{"compound": "amorphous InGaZnO4 with a low mass density of 4.75 g cm⁻³", "system": "Zn atom (bonded to 4 O; 2.46 Å from the defect) at interstitial H (charge -1; as a hydroxyl; nearest metals Zn at 2.4 Å, Zn at 2.4 Å, Zn at 2.5 Å, Zn at 2.5 Å and Ga at 2.6 Å)", "method": "DFT (r2SCAN)", "remark": "not checked against measurements; a learned potential made the glass; it may ionize in a larger cell; metals trap two of the electrons, and in HSE06 such forms are almost never as stable as charge +1; without the cell's charged background, about 0.2 eV higher per unit of positive charge; with the core hole its sign may differ", "Zn 1s BE shift (initial state only) vs. mean Zn BE of the defect-free film [eV]": 0.12, "initial-state Zn 1s core-level shift (CLS) from the same atom's binding energy in the pristine structure [eV]": 0.04}